Q: What does r²SCAN give for a Ga atom (bonded to 4 O; 2.62 Å from the defect) at interstitial H (charge +1; as a hydroxyl; nearest metals Zn at 2.3 Å, In at 2.6 Å, Ga at 2.6 Å, Zn at 2.7 Å and In at 3.0 Å) in amorphous InGaZnO4 (cooled at 270 K/ps) (remark: such values missed their lab check; a learned potential made the glass)?
A: The quadrupole coupling C_Q of ⁷¹Ga is 19.5 MHz and the field-gradient asymmetry η is 0.77.

Q: What does rev-vdW-DF2 give for Ni(cyclo[CCHCHCHCH])Cp adsorbed on Al/Ni-terminated NiAl(110)?
A: The net Bader charge on the adsorbate is -1.04 e, the work function change on adsorption (one adsorbate per 1.64 nm²) is -0.70 eV and the highest harmonic wavenumber of the adsorbate is 3151 cm-1.

Task: estimate the r²SCAN result for the complex formed by an aluminum-on-silicon substitution and lithium at an interstitial site in alpha-quartz SiO2 (charge 0, C2 symmetry, local vibrational mode: the only one, mostly of atoms other than the defect's Al, in a phonon gap) (remark: its lab check passed, but had no case like this).
Answer: harmonic wavenumber 1018 cm-1

Task: estimate the r²SCAN result for an O atom (bonded to 2 In and 1 Zn at 1.99 to 2.07 Å) in amorphous In-Ga-Zn-O (In:Ga:Zn = 3:1:2) (quenched structure 6, no defects) (remark: such values missed their lab check; a learned potential made the glass).
Answer: quadrupole coupling C_Q of ¹⁷O -4.46 MHz and field-gradient asymmetry η 0.82

Q: What does r²SCAN+rVV10 give for the reaction APTES → C9H22NO3Si* + H* (by C-H scission, with the H going to the surface's N; APTES = (3-aminopropyl)triethoxysilane) on clean TiN(100) surface (A = 1.16 nm² per cell) (remark: this method missed its lab check on barriers; crowded by its periodic images)?
A: The activation barrier (from the adsorbed state) is 1.30 eV and the transition-state energy (relative to the separated reactants) is -1.69 eV.

Q: What does optB88-vdW//rev-vdW-DF2 give for the surface reaction Ru(cyclo[CH2CHCHCHCHCH])(CO)3_ads → Ru(CO)3_ads + cyclo[CH2CHCHCHCHCH]_ads on Ru(10-11) (remark: this method puts whole depositions too far uphill; a ligand is bound by another atom than usual)?
A: The reaction energy (each species adsorbed separately) is -0.53 eV.

Q: What does PBEsol give for atomic oxygen adsorbed on the (111) surface of cubic Ni in Fm-3m, #225 (O in an fcc hollow at the {100}-microfaceted (A) step of unreconstructed (557), coordinated to 1 step-edge Ni and 2 terrace Ni, terrace width 12.0 Å, O spacing 7.3 Å along the step)?
A: The magnetic moment of O is 0.1 μB.

Task: estimate the r²SCAN ΔSCF on r²SCAN+rVV10 geometries result for an N atom (in C8H24N4Ta; bonded to 2 C and Ta; one of 2 alike) of reacted Ta(NMe2)5 (split into C8H24N4Ta (on Mo) and C2H6N (on Mo)) on uncovered (110) face of molybdenum (surface coverage 0.89 nm⁻²) (remark: its lab check passed, but had no case like this; other products may be lower; the hole is probably overscreened in this small cell; a charge-transfer final state, so the main line may lie higher).
Answer: core-level N 1s binding energy (from the Fermi level, calibrated to one measured line) 398.04 eV

Task: estimate the PBEsol + Landauer transport result for the asymmetric 48.2° grain boundary (5 -7 1)/(-1 -1 1) (Σ15) in fcc Rh (remark: the same calculation in r2SCAN missed its lab check; a lower structure may exist).
Answer: specific resistance 0.439 fΩ m², mean electron reflection probability (incident from the (5 -7 1) grain) 51.0 %, mean electron reflection probability (incident from the (-1 -1 1) grain) 48.5 % and Landauer conductance per area 1.134 ×10¹⁵ S/m²

Task: estimate the ωB97M(2) with measured sublimation enthalpies and rev-vdW-DF2's formation energy of the solid result for the reaction 2 Al(C2H5)3(g) + 1/2 [RhCl3]2(g) → RhAl(s) + AlCl3(g) + 3 C2H4(g) + 3 C2H6(g) (remark: the same calculation in ωB97M-V missed its lab check).
Answer: reaction enthalpy at 298 K -7.01 eV

Task: estimate the HSE06 result for boron at an interstitial site in wurtzite BeO in P63mc, #186 (Δμi = 0 for all elements, relative to the elemental phases) (remark: a lower state may be missing; not checked against measurements).
Answer: formation energy with Fermi level in mid gap 8.25 eV, most stable charge with Fermi level in mid gap 1 e, formation energy with Fermi level at valence band top (charge +1) 3.46 eV, formation energy with Fermi level at valence band top (charge 0) 8.84 eV, formation energy with Fermi level at valence band top (charge -1) 15.48 eV and formation energy with Fermi level at valence band top (charge -3) 30.25 eV

Task: estimate the vdW-DF2 result for Zr(NMe2)4 adsorbed on bare CoSi2(111), ending in a Si-Co-Si trilayer (molecular adsorption, coverage 0.91 nm⁻²) (remark: not checked against measurements).
Answer: adsorption energy (negative if bound) -1.62 eV

Task: estimate the HSE06 result for O-vacancy defect near the interface between Al2O3 and GaN(0001) (2.9 Å into amorphous Al2O3 from interface 2 (N face, (000-1), of GaN), site bonded to 3 Al) (remark: one site in one model).
Answer: net spin moment (charge state 0) 0.00 μB and shortest distance across the vacancy, Al-Al (charge state 0) 2.54 Å

Q: What does HSE06 on r²SCAN+rVV10 geometries give for anatase-type TiO2 with Ti-site co-doping by 1 La and 1 P per 8 formula units (space group P1, fully optimized lattice, most stable atomic arrangement found) (remark: not checked against measurements; the anatase cell is probably only metastable; the anatase cell is partly reconstructed)?
A: The theoretical band gap is 3.87 eV.

Q: What does rev-vdW-DF2//r²SCAN+rVV10 give for Br2 adsorbed on H-terminated Si(111), with one H on each top Si atom (coverage 0.87 per nm², reacted: split into 2 × Br (on Si), 1 Br-Br bond opened) (remark: not checked against measurements; other products may be lower)?
A: The reactive adsorption energy from the gas (negative if exothermic) is -1.75 eV.

Q: What does LDA give for RP-phase Ba4Hf3O10 (stress-free, space group I4/mmm, the ideal Ruddlesden-Popper cell's axes a ≤ b, single domain at 0 K and fixed strain) (remark: not checked against measurements; its symmetry isn't settled)?
A: The permittivity between fields of ±1 MV/cm (along b) is 40.9, the polarization induced by 1 MV/cm (along b) is 3.53 μC/cm² and the energy density stored at 1 MV/cm (along b) is 1.76 J/cm³.